Task: estimate the r²SCAN result for orthorhombic Sc₂GeO₅ (Amm2).
Answer: ε_elec from r2SCAN 3.97